{"formula": "F-43m GaP (110)/P-3m1 MgO2H2 (0001) interface", "xc": "r2SCAN+rVV10 with HSE06 band edges", "VBM of GaP relative to MgO2H2 [eV]": -0.01, "CBM of GaP relative to MgO2H2 [eV]": -4.34}